Simulation summary

The (110) surface of TiRuRhZn [P4mm] (6.5 Å film) was studied in r2SCAN+SOC, where its E_vac − EF equals 4.69 eV.

Within DFT-PBEsol, the (111) surface plane of Hf₂Co₆B [Fm-3m, #225] (8.6 Å thick layer) is found to have an E_vac − EF of 4.92 eV.

Within DFT-HSE06, the (010) surface of NiV2S4 [C2/m] (4.8 Å film) is found to have an E_vac − EF of 5.34 eV.

A thin film exposing the (0001) face of V₂Ru (slab thickness ca. 13 Å, Miller indices {111} in the underlying cubic lattice, Ta substitution at the outermost V positions) was studied in DFT (LDA), where its E_vac − EF equals 3.21 eV.

The (110) surface plane of IrSbAs [P2₁/c, #14] (8.5 Å thick layer) was studied in DFT-PBEsol, where its E_vac − EF equals 4.60 eV.

A thin film exposing the (10-11) face of Cr₂Rh₂C (around 9 Å in thickness, indices relative to the ordered structure's axes, outermost Cr exchanged for Mo) was studied in DFT-r2SCAN, where its E_vac − EF equals 4.42 eV.

Within DFT-PBEsol, the (110) surface plane of B2 ScAu (4.7 Å thick layer) is found to have an E_vac − EF of 3.71 eV.

Within DFT-HSE06, the (101) surface plane of Ti₂Co₂In [P4/mbm, #127] (10.7 Å thick layer) is found to have an E_vac − EF of 3.69 eV.

Within DFT (LDA), the (10-10) surface plane of BaNi₂Ge [P6₃/mmc, #194] (3.6 Å thick layer) is found to have an E_vac − EF of 2.88 eV.

Within BEEF-vdW, the (11-20) surface plane of CoPt₂Cu [R-3m, #166] (13.4 Å thick layer) is found to have an E_vac − EF of 5.00 eV.

A freestanding sheet of nickel selenide [R-3m, #166] (1 monolayer) was studied in DFT (LDA), where its E_vac − EF equals 4.69 eV.

Within mBEEF, the (100) surface plane of HfTaAu [P4/nmm, #129] (5.1 Å thick layer) is found to have an E_vac − EF of 3.82 eV.

The (110) surface of VIr2Zn [P4/mmm] (9.9 Å film) was studied in r2SCAN+SOC, where its E_vac − EF equals 5.04 eV.

Within DFT-PBEsol, the (110) surface of Pt4Sn [I4/m] (8.9 Å film) is found to have an E_vac − EF of 4.95 eV.

Within DFT-PBEsol, the (010) surface of Ga2PAs [P21/m] (5.9 Å film) (remark: doubtful) is found to have an E_vac − EF of 4.84 eV.

The (001) surface plane of Co₄InS₈ [F-43m, #216] (14.4 Å thick layer) was studied in DFT-PBEsol, where its E_vac − EF equals 5.44 eV.